Calculated properties

* GaAs(110) surface without adsorbates, reaction PH3(g) → PH2* + H* (dissociative adsorption; PH2 goes to the Ga atom and H to the N atom) at two bonded surface atoms (bare Ga and bare N), 1.35 nm² simulation cell: transition-state theory on ωB97M-V//r2SCAN+rVV10 (remark: r2SCAN+rVV10 missed its lab check on barriers) log10 of the rate of crossing the barrier in s⁻¹ (from the gas at 1 Torr, per free site, 400 °C) -0.4, log10 of the rate of crossing the barrier in s⁻¹ (from the gas at 1 Torr, per free site, 550 °C) 0.2, log10 of the rate of crossing the barrier in s⁻¹ (from the gas at 1 Torr, per free site, 700 °C) 0.7, log10 of the rate constant of crossing the barrier in s⁻¹ (from the adsorbed state, 400 °C) 4.4, log10 of the rate constant of crossing the barrier in s⁻¹ (from the adsorbed state, 550 °C) 5.9, log10 of the rate constant of crossing the barrier in s⁻¹ (from the adsorbed state, 700 °C) 7.0
* α-cristobalite SiO2(101) at a hydroxyl coverage of 4.9 nm⁻² (one OH per silanol Si), reaction O-Ge(OEt)3* + NH3 → O-Ge(NH2)(OEt)2* + EtOH (co-reactant's ligand exchange; following O-H* + Ge(OEt)4 → O-Ge(OEt)3* + EtOH; the grafted Ge is bonded to one O of the surface), computational cell spanning 1.63 nm^2: transition-state theory on rev-vdW-DF2//r2SCAN+rVV10 (remark: r2SCAN+rVV10 missed its lab check on barriers; a higher saddle may lie on the way; the products lie above the transition state) log10 of the rate of crossing the barrier in s⁻¹ (from the gas at 1 Torr, per free site, 100 °C) 0.0, log10 of the rate of crossing the barrier in s⁻¹ (from the gas at 1 Torr, per free site, 200 °C) 0.2, log10 of the rate of crossing the barrier in s⁻¹ (from the gas at 1 Torr, per free site, 300 °C) 0.2, log10 of the rate of crossing the barrier in s⁻¹ (from the gas at 1 Torr, per free site, 400 °C) 0.3, log10 of the rate constant of crossing the barrier in s⁻¹ (from the adsorbed state, 100 °C) 2.0, log10 of the rate constant of crossing the barrier in s⁻¹ (from the adsorbed state, 200 °C) 3.9
* H-terminated Ge(100)-(2×1) (one H per dimer atom), etch step (*Ge)2(*GeH)GeCl + H2O(g) → (*Ge)2GeCl(OH) + *GeH2 (H2O breaking the Ge-Ge dimer bond), lateral cell size: 1.28 nm²: transition-state theory on RPBE//r2SCAN+rVV10 (remark: r2SCAN+rVV10 missed its lab check on barriers) log10 of the rate of crossing the barrier in s⁻¹ (from the gas at 1 Torr, per free site, 25 °C) -22.2, log10 of the rate of crossing the barrier in s⁻¹ (from the gas at 1 Torr, per free site, 250 °C) -11.5, log10 of the rate of crossing the barrier in s⁻¹ (from the gas at 1 Torr, per free site, 600 °C) -5.8
* C(100)-(2×1) diamond surface bearing two H per surface dimer, one on each atom, etch step (*C)2(*CH)CH + HCl(g) → (*C)(*CH)CHCl + *CH (HCl breaking the C-C back bond), lateral cell size: 1.01 nm²: transition-state theory on rev-vdW-DF2//r2SCAN+rVV10 (remark: r2SCAN+rVV10 missed its lab check on barriers) log10 of the rate of crossing the barrier in s⁻¹ (from the gas at 1 Torr, per free site, 25 °C) -61.8, log10 of the rate of crossing the barrier in s⁻¹ (from the gas at 1 Torr, per free site, 250 °C) -34.2, log10 of the rate of crossing the barrier in s⁻¹ (from the gas at 1 Torr, per free site, 600 °C) -19.5, log10 of the rate constant of crossing the barrier in s⁻¹ (from the adsorbed state, 25 °C) -55.4
* β-Si3N4(0001) terminated with 6.0 NH2 and 6.0 NH groups per nm², reaction N-H* + BF3 → N-BF2* + HF (first ligand exchange), computational cell spanning 1.50 nm^2: transition-state theory on RPBE//r2SCAN+rVV10 (remark: r2SCAN+rVV10 missed its lab check on barriers; a lower path may exist) log10 of the rate of crossing the barrier in s⁻¹ (from the gas at 1 Torr, per free site, 300 °C) -8.3, log10 of the rate of crossing the barrier in s⁻¹ (from the gas at 1 Torr, per free site, 400 °C) -6.9, log10 of the rate constant of crossing the barrier in s⁻¹ (from the adsorbed state, 100 °C) -10.9, log10 of the rate constant of crossing the barrier in s⁻¹ (from the adsorbed state, 200 °C) -6.0, log10 of the rate constant of crossing the barrier in s⁻¹ (from the adsorbed state, 300 °C) -2.7, log10 of the rate constant of crossing the barrier in s⁻¹ (from the adsorbed state, 400 °C) -0.4
* Au(111) clean surface, reaction WCl5 → WCl4* + Cl* (dissociative adsorption), 1.16 nm² simulation cell: transition-state theory on RPBE//r2SCAN+rVV10 (remark: r2SCAN+rVV10 missed its lab check on barriers) log10 of the rate of crossing the barrier in s⁻¹ (from the gas at 1 Torr, per free site, 100 °C) -23.8, log10 of the rate of crossing the barrier in s⁻¹ (from the gas at 1 Torr, per free site, 200 °C) -18.8, log10 of the rate of crossing the barrier in s⁻¹ (from the gas at 1 Torr, per free site, 300 °C) -15.5, log10 of the rate of crossing the barrier in s⁻¹ (from the gas at 1 Torr, per free site, 400 °C) -13.2
* Si(100)-(2×1):Cl with one Cl on each dimer atom, etch step (*Si)2SiCl2 + Br(g) → (*Si)SiBrCl2 + *Si• (Br• breaking the Si-Si back bond; once the site has reacted with 1 Cl2), in-plane supercell area: 1.18 nm2: transition-state theory on HSE06-D3(BJ)//r2SCAN+rVV10 with a CCSD(T) cluster correction (remark: this method missed its lab check on barriers; includes the strain of a crowded layer; semilocal DFT tends to lower or remove radicals' barriers; the path was followed in a higher electronic state; without the halogen atom's spin-orbit coupling) log10 of the rate of crossing the barrier in s⁻¹ (from the gas at 1 Torr, per free site, 25 °C) 1.8, log10 of the rate of crossing the barrier in s⁻¹ (from the gas at 1 Torr, per free site, 250 °C) 2.6, log10 of the rate of crossing the barrier in s⁻¹ (from the gas at 1 Torr, per free site, 600 °C) 3.1
* −3.0% biaxially strained clean GaAs(110), reaction PH3(g) → PH2* + H* (dissociative adsorption; PH2 goes to the Ga atom and H to the As atom) at two bonded surface atoms (bare Ga and bare As), 1.27 nm² simulation cell: transition-state theory on RPBE//r2SCAN+rVV10 (remark: r2SCAN+rVV10 missed its lab check on barriers) log10 of the rate of crossing the barrier in s⁻¹ (from the gas at 1 Torr, per free site, 400 °C) -7.2, log10 of the rate of crossing the barrier in s⁻¹ (from the gas at 1 Torr, per free site, 550 °C) -5.4, log10 of the rate of crossing the barrier in s⁻¹ (from the gas at 1 Torr, per free site, 700 °C) -4.1
* α-Al2O3(0001), hydroxylated, 15.3 bridging OH groups/nm², reaction Fe(CO)5 → Fe(CO)4* + CO (neutral ligand's displacement), 1.37 nm² simulation cell: transition-state theory on ωB97M-V//r2SCAN+rVV10 (remark: not checked against measurements) log10 of the rate of crossing the barrier in s⁻¹ (from the gas at 1 Torr, per free site, 100 °C) -13.3, log10 of the rate of crossing the barrier in s⁻¹ (from the gas at 1 Torr, per free site, 200 °C) -10.1, log10 of the rate of crossing the barrier in s⁻¹ (from the gas at 1 Torr, per free site, 300 °C) -8.0, log10 of the rate of crossing the barrier in s⁻¹ (from the gas at 1 Torr, per free site, 400 °C) -6.5, log10 of the rate constant of crossing the barrier in s⁻¹ (from the adsorbed state, 100 °C) -9.1, log10 of the rate constant of crossing the barrier in s⁻¹ (from the adsorbed state, 200 °C) -4.3
* a-Si2N2O (1.7 NH2 nm⁻², 3.4 OH nm⁻², 3.4 NH nm⁻²), etch step (*N)(*O)2Si(NH2) + HF(g) → (*N)(*O)2SiF + NH3(g) (HF replacing NH2), at the Si atom initially bonded to two O (1.63, 1.64 Å) and two N (1.71, 1.72 Å), 1.71 Å bond cleaved, 1.18 nm² surface cell: transition-state theory on rev-vdW-DF2//r2SCAN+rVV10 (remark: r2SCAN+rVV10 missed its lab check on barriers; its edge-sharing tetrahedra may be unusually reactive; one patch of a glass that a learned potential made; one site of one small amorphous model; the surface is metastable, as it has a lower form) log10 of the rate of crossing the barrier in s⁻¹ (from the gas at 1 Torr, per free site, 250 °C) 4.9, log10 of the rate of crossing the barrier in s⁻¹ (from the gas at 1 Torr, per free site, 600 °C) 3.9, log10 of the rate constant of crossing the barrier in s⁻¹ (from the adsorbed state, 25 °C) 2.4, log10 of the rate constant of crossing the barrier in s⁻¹ (from the adsorbed state, 250 °C) 7.0, log10 of the rate constant of crossing the barrier in s⁻¹ (from the adsorbed state, 600 °C) 9.4
* H/Ge(001)-(2×1), H-covered everywhere but the reaction site, reaction SiH3Cl(g) → SiH3* + Cl* (dissociative adsorption; SiH3 goes to the Ge atom and Cl to the Sn atom) at neighbouring atoms of two dimers in one row (bare Ge and bare Sn), 2.56 nm² simulation cell: transition-state theory on r2SCAN+rVV10 (remark: this method missed its lab check on barriers) log10 of the rate of crossing the barrier in s⁻¹ (from the gas at 1 Torr, per free site, 300 °C) 1.0, log10 of the rate of crossing the barrier in s⁻¹ (from the gas at 1 Torr, per free site, 400 °C) 1.1, log10 of the rate of crossing the barrier in s⁻¹ (from the gas at 1 Torr, per free site, 500 °C) 1.3, log10 of the rate constant of crossing the barrier in s⁻¹ (from the adsorbed state, 300 °C) 7.8, log10 of the rate constant of crossing the barrier in s⁻¹ (from the adsorbed state, 400 °C) 8.4, log10 of the rate constant of crossing the barrier in s⁻¹ (from the adsorbed state, 500 °C) 8.9
* InP(110) surface, no adsorbates or surface termination groups, reaction AlMe3 → AlMe2* + Me* (dissociative adsorption), 1.47 nm² simulation cell: transition-state theory on rev-vdW-DF2//r2SCAN+rVV10 (remark: r2SCAN+rVV10 missed its lab check on barriers) log10 of the rate of crossing the barrier in s⁻¹ (from the gas at 1 Torr, per free site, 400 °C) 4.7, log10 of the rate constant of crossing the barrier in s⁻¹ (from the adsorbed state, 100 °C) 7.5, log10 of the rate constant of crossing the barrier in s⁻¹ (from the adsorbed state, 200 °C) 8.7, log10 of the rate constant of crossing the barrier in s⁻¹ (from the adsorbed state, 300 °C) 9.5, log10 of the rate constant of crossing the barrier in s⁻¹ (from the adsorbed state, 400 °C) 10.1
* a-InGaZnO4 (6.9 OH/nm²), reaction O-H* + Si2H6 → O-SiH3* + SiH4 (first ligand exchange), computational cell spanning 1.16 nm^2: transition-state theory on HSE06-D3(BJ)//r2SCAN+rVV10 (remark: r2SCAN+rVV10 missed its lab check on barriers; one patch of a glass that a learned potential made) log10 of the rate of crossing the barrier in s⁻¹ (from the gas at 1 Torr, per free site, 100 °C) -4.4, log10 of the rate of crossing the barrier in s⁻¹ (from the gas at 1 Torr, per free site, 200 °C) -3.2, log10 of the rate of crossing the barrier in s⁻¹ (from the gas at 1 Torr, per free site, 300 °C) -2.4, log10 of the rate of crossing the barrier in s⁻¹ (from the gas at 1 Torr, per free site, 400 °C) -1.9, log10 of the rate constant of crossing the barrier in s⁻¹ (from the adsorbed state, 100 °C) -1.2, log10 of the rate constant of crossing the barrier in s⁻¹ (from the adsorbed state, 200 °C) 1.6
* clean Nb(110) surface, etch step CH3F(g) → CH3 (on 3 Nb) + F (on 3 Nb) (CH3F breaking its C-F bond), in-plane supercell area: 1.23 nm2: transition-state theory on rev-vdW-DF2//r2SCAN+rVV10 (remark: not checked against measurements) log10 of the rate of crossing the barrier in s⁻¹ (from the gas at 1 Torr, per free site, 25 °C) 2.0, log10 of the rate of crossing the barrier in s⁻¹ (from the gas at 1 Torr, per free site, 250 °C) 2.7, log10 of the rate of crossing the barrier in s⁻¹ (from the gas at 1 Torr, per free site, 600 °C) 3.3, log10 of the rate constant of crossing the barrier in s⁻¹ (from the adsorbed state, 25 °C) 7.3, log10 of the rate constant of crossing the barrier in s⁻¹ (from the adsorbed state, 250 °C) 9.7, log10 of the rate constant of crossing the barrier in s⁻¹ (from the adsorbed state, 600 °C) 11.0
* GaN(10-10), with one F on each top Ga and one H on each top N, etch step *NH + HI(g) → I (on 1 Ga) + *NH-H (HI splitting its H-I bond), 0.99 nm² cell: transition-state theory on HSE06-D3(BJ)//r2SCAN+rVV10 (remark: not checked against measurements) log10 of the rate of crossing the barrier in s⁻¹ (from the gas at 1 Torr, per free site, 25 °C) -23.2, log10 of the rate of crossing the barrier in s⁻¹ (from the gas at 1 Torr, per free site, 250 °C) -12.2, log10 of the rate of crossing the barrier in s⁻¹ (from the gas at 1 Torr, per free site, 600 °C) -6.3, log10 of the rate constant of crossing the barrier in s⁻¹ (from the adsorbed state, 25 °C) -22.1, log10 of the rate constant of crossing the barrier in s⁻¹ (from the adsorbed state, 250 °C) -7.6, log10 of the rate constant of crossing the barrier in s⁻¹ (from the adsorbed state, 600 °C) 0.1
* LaF3(0001) facet, ligand transfer F* + GeCl4 → Cl* + GeFCl3, which hands Cl to a top La atom (originally bonded to 9 F), in-plane supercell area: 1.33 nm2: transition-state theory on ωB97M-V//r2SCAN+rVV10 (remark: r2SCAN+rVV10 missed its lab check on barriers; other bonds change too; the saddle may be that of another motion) log10 of the rate of crossing the barrier in s⁻¹ (from the gas at 1 Torr, per free site, 150 °C) 0.4, log10 of the rate of crossing the barrier in s⁻¹ (from the gas at 1 Torr, per free site, 250 °C) 0.5, log10 of the rate of crossing the barrier in s⁻¹ (from the gas at 1 Torr, per free site, 350 °C) 0.6, log10 of the rate constant of crossing the barrier in s⁻¹ (from the adsorbed state, 150 °C) 4.3, log10 of the rate constant of crossing the barrier in s⁻¹ (from the adsorbed state, 250 °C) 5.8, log10 of the rate constant of crossing the barrier in s⁻¹ (from the adsorbed state, 350 °C) 6.9